Calculated properties

monoclinic SnHfGe2O8 [Cm, no. 8] was studied in SevenNet-0+D3(BJ) (machine-learned potential), where its lowest zone-center optical phonon frequency (negative if imaginary) equals 82.31 cm⁻¹.